Calculated properties

Within optB88-vdW on rev-vdW-DF2 geometries, an ordered monolayer of the thiol C12H10S (R-SH → RS* + H*, R = biphenyl-4-yl, H* on a surface anion) on clean TiO2 anatase (101) (2.58 molecules per nm², 1 per cell) (remark: not checked against measurements) is found to have a monolayer formation energy per molecule from the uncoated substrate and the vapor (negative values favorable) of -1.67 eV. Within BEEF-vdW on rev-vdW-DF2 geometries, an ordered monolayer of the silanetriol C4H12O3Si (O-H* + R-Si(OH)3 → O-Si(OH)2R* + H2O, R = butyl) on (101)-oriented α-cristobalite SiO2 with 4.9 × 10¹⁴ single ≡Si-OH groups per cm² (2.45 molecules per nm², 1 per cell) (remark: not checked against measurements; the silanes aren't cross-linked) is found to have a monolayer formation energy per molecule from the uncoated substrate and the vapor (negative values favorable) of -0.90 eV. Within optB88-vdW on rev-vdW-DF2 geometries, an ordered monolayer of the alcohol C8H18O (R-OH → RO* + H*, R = octyl, H* on a surface anion) on bare monoclinic HfO2(001) (3.79 molecules per nm², 1 per cell) (remark: not checked against measurements) is found to have a monolayer formation energy per molecule from the uncoated substrate and the vapor (negative values favorable) of -3.00 eV. An ordered monolayer of the phosphonic acid C12H27O3P (R-PO(OH)2 → RPO3* + H2, R = dodecyl) on bare (100) surface of TiN (3.2 molecules per nm², 2 per cell) was studied in optB88-vdW on rev-vdW-DF2 geometries (remark: not checked against measurements), where its monolayer formation energy per molecule from the uncoated substrate and the vapor (negative values favorable) equals -4.55 eV. An ordered monolayer of the amine C12H27N (R-NH2 → RNH2*, R = dodecyl) on bare (110)-oriented tungsten surface (4.72 molecules per nm², 1 per cell) was studied in r2SCAN+rVV10 on rev-vdW-DF2 geometries (remark: not checked against measurements), where its monolayer formation energy per molecule from the uncoated substrate and the vapor (negative values favorable) equals -2.12 eV and its substrate workfunction (WF) before SAM deposition equals 5.02 eV. An ordered monolayer of the phosphonic acid C8H19O3P (R-PO(OH)2 → RPO3H* + ½ H2, R = octyl) on bare (0001)-oriented ruthenium surface (3.97 molecules per nm², 1 per cell) was studied in BEEF-vdW on rev-vdW-DF2 geometries (remark: not checked against measurements), where its monolayer formation energy per molecule from the uncoated substrate and the vapor (negative values favorable) equals -1.97 eV and its substrate workfunction (WF) before SAM deposition equals 5.23 eV. Within rev-vdW-DF2, an ordered monolayer of the carboxylic acid C5H10O2 (R-COOH → RCOO* + ½ H2, R = butyl) on bare Cu(100) (3.94 molecules per nm², 1 per cell) (remark: not checked against measurements) is found to have a monolayer formation energy per molecule from the uncoated substrate and the vapor (negative values favorable) of -1.17 eV, an area-normalised energy of reaction between the uncoated substrate and the vapour (negative when exothermic) of -4.6 eV/nm² and a substrate workfunction (WF) before SAM deposition of 4.81 eV. Within BEEF-vdW on rev-vdW-DF2 geometries, an ordered monolayer of the carboxylic acid C13H10O2 (R-COOH → RCOO* + H*, R = biphenyl-4-yl, H* on a surface anion) on bare m-WO3(001) surface (3.69 molecules per nm², 2 per cell) (remark: not checked against measurements; protons moved, so the layer isn't quite the equation's product) is found to have a monolayer formation energy per molecule from the uncoated substrate and the vapor (negative values favorable) of -1.26 eV. Within r2SCAN+rVV10 on rev-vdW-DF2 geometries, an ordered monolayer of the carboxylic acid C7H6O2 (R-COOH → RCOO* + H*, R = phenyl, H* on a surface anion) on bare (0001)-oriented α-Al2O3 substrate (5.11 molecules per nm², 2 per cell) (remark: not checked against measurements) is found to have a monolayer formation energy per molecule from the uncoated substrate and the vapor (negative values favorable) of -2.65 eV. An ordered monolayer of the phosphonic acid C6H6F9O3P (R-PO(OH)2 → RPO3H* + H*, R = 1H,1H,2H,2H-perfluorohexyl, H* on a surface anion) on bare (111) surface of Cu2O (3.23 molecules per nm², 1 per cell) was studied in optB88-vdW on rev-vdW-DF2 geometries (remark: not checked against measurements; a non-stoichiometric surface may be more stable; includes a rearrangement of the surface), where its monolayer formation energy per molecule from the uncoated substrate and the vapor (negative values favorable) equals -3.05 eV. An ordered monolayer of the sulfonic acid C18H38O3S (R-SO3H → RSO3* + ½ H2, R = octadecyl) on bare Mo(110) (4.09 molecules per nm², 2 per cell) was studied in r2SCAN+rVV10 on rev-vdW-DF2 geometries (remark: not checked against measurements), where its monolayer formation energy per molecule from the uncoated substrate and the vapor (negative values favorable) equals -4.15 eV and its substrate workfunction (WF) before SAM deposition equals 4.77 eV.